DFT results

With PBEsol, we obtain for a (001) slab of MgAl [P2/m] (15.1 Å slab) a density of electronic states g(E) within roughly 0.2 eV on either side of the Fermi level of 0.389 states/eV per atom. With vdW-DF-C09, we obtain for a (001) slab of manganosite (MnO) (4.3 Å slab) (remark: not the ground state) a density of electronic states g(E) within roughly 0.2 eV on either side of the Fermi level of 0.363 states/eV per atom, a spin polarisation of the electronic states near the Fermi level of -16.86 % and a largest atomic spin magnetic moment of 4.422 μB. With PBEsol, we obtain for MoN [P63/mmc] a density of electronic states g(E) within roughly 0.2 eV on either side of the Fermi level of 0.376 states/eV per atom. With PBEsol, we obtain for the (100) surface of Co2ZrSi2 [I4/mmm] (7.4 Å film) a density of electronic states g(E) within roughly 0.2 eV on either side of the Fermi level of 1.006 states/eV per atom.